formula, space group, method, high-frequency relative permittivity, refractive index (RI), birefringence, normal-incidence reflectance below the band gap, electronic polarizability [Å³ per formula unit]
Ba2Mn2O5, Pbam, HSE, 4.99, 2.23, 0.032, 0.146, 17.3